DFT results

Formula  Symmetry  System  Method  Remark  Result
magnesium oxide (MgO)  Fm-3m  Ge-on-Mg substitution (Ge_Mg), charge +1, spin 1/2, about Oh symmetry, nucleus: Mg with 6 O at 2.07 to 2.13 Å, 3.01 Å from the atom with the most spin, mean of 12 alike  DD-PBE0 on HSE06 geometries  this charge is never the stable one  ²⁵Mg quadrupolar coupling constant CQ -1.21 MHz; N↑ − N↓ in the atom's Voronoi cell -0.001 electrons
monoclinic hafnium oxide  P2_1/c  W-on-Hf substitution neighboring a Mg-on-Hf substitution (W_Hf–Mg_Hf), charge -1, spin 1/2, about C1 symmetry, nucleus: Mg with 7 O at 2.04 to 2.46 Å, part of the defect, 3.19 Å from the atom with the most spin  DFT-HSE06  -  ²⁵Mg quadrupolar coupling constant CQ 5.66 MHz; asymmetry parameter η 0.25; N↑ − N↓ in the atom's Voronoi cell 0.002 electrons; s-orbital spin population in the atom's PAW sphere 0.001 electrons
alpha-alumina  -  Mg-on-Al substitution neighboring a Cl-on-O substitution (Mg_Al–Cl_O), charge +1, spin 1/2, about C1 symmetry, nucleus: Mg with 4 O at 1.86 to 2.22 Å and 1 Cl at 2.32 Å, part of the defect, 2.62 Å from the atom with the most spin  DFT-HSE06  this charge is never the stable one  ²⁵Mg quadrupolar coupling constant CQ 17.3 MHz; asymmetry parameter η 0.61; N↑ − N↓ in the atom's Voronoi cell 0.001 electrons